DFT results

GGA-PBEsol run on AgSbH4F2 (space group I4/mmm) finished: volume = 14.7 Å³ per atom
r2SCAN+rVV10 run on ScGeSe (space group P4/nmm), (100) surface, 11.0 Å film (remark: doubtful) finished: density of states within about 0.2 eV of the Fermi level = 0.291 states/eV per atom
HSE run on Ga2Al2P3As (space group P3m1), (11-20) surface, 7.8 Å film finished: mean distance to the nearest neighbour = 2.339 Å, distance between the film's outermost nuclei = 6.513 Å, shortest distance between two atoms = 2.297 Å
MACE-MPA-0 (machine-learned potential) run on BeCdHgTe3 (space group Cm), neutral Be vacancy, 36-atom cell, from the pure elements finished: formation energy = 0.70 eV